DFT results

Li-Be-Zr-Au compound LiBeZrAu (space group F-43m, no. 216) by GGA-PBEsol -> formation energy from the elements -0.3 eV per atom
Mn6Al2GaSi3 (manganese aluminum gallium silicide) (space group Immm, no. 71) by GGA-PBEsol -> B_0 177 GPa
Mg2MnI6 (magnesium manganese iodide) (space group C2/m, no. 12) by r2SCAN+rVV10 -> avg. NN distance at the Mn site (6 neighbors) 2.905 Å
Cr-Ir compound CrIr5 (space group P-62m, no. 189) by PBEsol+DMFT -> calculated energy gap 0.0 eV